Calculated properties

When Ti$_4$GeC$_3$ (space group R$\bar{3}$m) is calculated with DFT (r2SCAN), the formation energy from the elements is -0.93 eV per atom.